Computed values

crystal & system & method & remark & result \\
\hline
H/Si(100)-(2×1) (1 H on each dimer atom) & ordered monolayer of the alkene C12H7F17 (Si-H* + R-CH=CH2 → Si-CH2CH2R*, R = 1H,1H,2H,2H-perfluorodecyl), 3.38 × 10¹⁴ molecules/cm², 2 per cell & optB88-vdW on rev-vdW-DF2 geometries & this kind of calculation missed its lab check; such changes were mostly too negative & Φ$_{coated}$ − Φ$_{uncoated}$ (step in E$_{vac}$ at zero band bending) 0.67 eV \\
bare anatase TiO2(101) & ordered monolayer of the alcohol C12H26O (R-OH → RO* + H*, R = dodecyl, H* on a surface anion), 3.45 molecules per nm², 2 per cell & BEEF-vdW on rev-vdW-DF2 geometries & this kind of calculation missed its lab check; such changes were mostly too negative; protons moved, so the layer isn't quite the equation's product & Φ$_{coated}$ − Φ$_{uncoated}$ (step in E$_{vac}$ at zero band bending) -1.77 eV \\
adsorbate-free Cu$_{2}$O(111) & ordered monolayer of the carboxylic acid C13H10O2 (R-COOH → RCOO* + H*, R = biphenyl-4-yl, H* on a surface anion), 4.84 × 10¹⁴ molecules/cm², 3 per cell & rev-vdW-DF2 & this kind of calculation missed its lab check; such changes were mostly too negative; a non-stoichiometric surface may be more stable; not every molecule is bonded to the surface; protons moved, so the layer isn't quite the equation's product; includes a rearrangement of the surface & Φ$_{coated}$ − Φ$_{uncoated}$ (step in E$_{vac}$ at zero band bending) -2.02 eV \\
HfO$_{2}$($\bar{1}$11) (monoclinic, clean surface) & ordered monolayer of the thiol C18H38S (R-SH → RS* + H*, R = octadecyl, H* on a surface anion), 2.29 × 10¹⁴ molecules/cm², 1 per cell & optB88-vdW on rev-vdW-DF2 geometries & this kind of calculation missed its lab check; such changes were mostly too negative & Φ$_{coated}$ − Φ$_{uncoated}$ (step in E$_{vac}$ at zero band bending) -0.88 eV \\
bare Mo(110) surface & ordered monolayer of the thiol C12H10S (R-SH → RS* + ½ H2, R = biphenyl-4-yl), 4.09 × 10¹⁴ molecules/cm², 2 per cell & rev-vdW-DF2 & this kind of calculation missed its lab check; such changes were mostly too negative & work function change upon coating -1.56 eV \\
bare Ta(110) & ordered monolayer of the phosphonic acid C10H6F17O3P (R-PO(OH)2 → RPO3H* + ½ H2, R = 1H,1H,2H,2H-perfluorodecyl), 2.61 molecules per nm², 1 per cell & optB88-vdW on rev-vdW-DF2 geometries & this kind of calculation missed its lab check; such changes were mostly too negative; noisy by about 0.05 eV & work function change upon coating -0.96 eV \\
WO$_{3}$(001) (monoclinic, clean surface) & ordered monolayer of the phosphonic acid C12H11O3P (R-PO(OH)2 → RPO3H* + H*, R = biphenyl-4-yl, H* on a surface anion), 3.69 × 10¹⁴ molecules/cm², 2 per cell & rev-vdW-DF2 & this kind of calculation missed its lab check; such changes were mostly too negative; protons moved, so the layer isn't quite the equation's product & Φ$_{coated}$ − Φ$_{uncoated}$ (step in E$_{vac}$ at zero band bending) -2.20 eV \\
bare Au(111) & ordered monolayer of the phosphonic acid C4H11O3P (R-PO(OH)2 → RPO3H* + ½ H2, R = butyl), 3.43 molecules per nm², 1 per cell & rev-vdW-DF2 & this kind of calculation missed its lab check; such changes were mostly too negative; without the herringbone reconstruction & work function change upon coating -0.80 eV \\
bare Cu(111) surface & ordered monolayer of the alcohol C8H18O (R-OH → RO* + ½ H2, R = octyl), 4.55 × 10¹⁴ molecules/cm², 1 per cell & r²SCAN+rVV10 on rev-vdW-DF2 geometries & this kind of calculation missed its lab check; such changes were mostly too negative & work function change upon coating -1.67 eV \\
bare W(110) surface & ordered monolayer of the thiol C12H23F3S (R-SH → RS* + ½ H2, R = 12,12,12-trifluorododecyl), 4.04 × 10¹⁴ molecules/cm², 2 per cell & r²SCAN+rVV10 on rev-vdW-DF2 geometries & this kind of calculation missed its lab check; such changes were mostly too negative & work function change upon coating -1.10 eV \\
bare Rh(111) surface & ordered monolayer of the phosphonic acid C12H27O3P (R-PO(OH)2 → RPO3H* + ½ H2, R = dodecyl), 4.6 × 10¹⁴ molecules/cm², 2 per cell & BEEF-vdW on rev-vdW-DF2 geometries & this kind of calculation missed its lab check; such changes were mostly too negative & work function change upon coating -1.61 eV \\
bare α-Al2O3(0001) & ordered monolayer of the phosphonic acid C6H6F9O3P (R-PO(OH)2 → RPO3H* + H*, R = 1H,1H,2H,2H-perfluorohexyl, H* on a surface anion), 2.04 molecules per nm², 2 per cell & rev-vdW-DF2 & this kind of calculation missed its lab check; such changes were mostly too negative; protons moved, so the layer isn't quite the equation's product; includes a rearrangement of the surface & Φ$_{coated}$ − Φ$_{uncoated}$ (step in E$_{vac}$ at zero band bending) 0.30 eV \\
adsorbate-free TiN(100) & ordered monolayer of the alkyne C10H18 (R-C≡CH → RCC* + ½ H2, R = octyl), 3.2 × 10¹⁴ molecules/cm², 2 per cell & r²SCAN+rVV10 on rev-vdW-DF2 geometries & this kind of calculation missed its lab check; such changes were mostly too negative & work function change upon coating 0.93 eV \\
(101)-oriented α-cristobalite SiO$_{2}$ with 4.9 × 10¹⁴ single ≡Si-OH groups per cm² & ordered monolayer of the silanetriol C10H7F17O3Si (O-H* + R-Si(OH)3 → O-Si(OH)2R* + H2O, R = 1H,1H,2H,2H-perfluorodecyl), 2.45 × 10¹⁴ molecules/cm², 1 per cell & optB88-vdW on rev-vdW-DF2 geometries & this kind of calculation missed its lab check; such changes were mostly too negative; the silanes aren't cross-linked & Φ$_{coated}$ − Φ$_{uncoated}$ (step in E$_{vac}$ at zero band bending) 0.88 eV \\
bare monoclinic ZrO2(-111) & ordered monolayer of the thiol C2H6S (R-SH → RS* + H*, R = ethyl, H* on a surface anion), 2.25 molecules per nm², 1 per cell & rev-vdW-DF2 & this kind of calculation missed its lab check; such changes were mostly too negative & Φ$_{coated}$ − Φ$_{uncoated}$ (step in E$_{vac}$ at zero band bending) -0.77 eV \\
bare Ru(0001) surface & ordered monolayer of the thiol C6H6S (R-SH → RS* + ½ H2, R = phenyl), 4.54 × 10¹⁴ molecules/cm², 2 per cell & r²SCAN+rVV10 on rev-vdW-DF2 geometries & this kind of calculation missed its lab check; such changes were mostly too negative & work function change upon coating -2.21 eV \\
bare Co(0001) surface & ordered monolayer of the phosphonic acid C11H25O3P (R-PO(OH)2 → RPO3H* + ½ H2, R = undecyl), 3.81 × 10¹⁴ molecules/cm², 1 per cell & rev-vdW-DF2 & this kind of calculation missed its lab check; such changes were mostly too negative & work function change upon coating -1.50 eV \\
bare wurtzite ZnO(10-10) & ordered monolayer of the thiol C18H38S (R-SH → RS* + H*, R = octadecyl, H* on a surface anion), 4.47 molecules per nm², 3 per cell & BEEF-vdW on rev-vdW-DF2 geometries & this kind of calculation missed its lab check; such changes were mostly too negative & Φ$_{coated}$ − Φ$_{uncoated}$ (step in E$_{vac}$ at zero band bending) -0.50 eV \\
bare Ag(111) & ordered monolayer of the phosphonic acid C18H39O3P (R-PO(OH)2 → RPO3H* + ½ H2, R = octadecyl), 3.97 molecules per nm², 2 per cell & rev-vdW-DF2 & this kind of calculation missed its lab check; such changes were mostly too negative & work function change upon coating -0.61 eV \\